First-principles data

Calculations on monoclinic IrRu4Ni3 (space group P2/m) with DFT (LDA) yield an average DOS within approximately ±0.2 eV of the Fermi level of 1.225 states/eV per atom.
Calculations on tetragonal MnAg3 (space group P4/mmm) with AM05 yield an average DOS within approximately ±0.4 eV of the Fermi level of 0.580 states/eV per atom and a maximum local spin moment of 4.186 μB.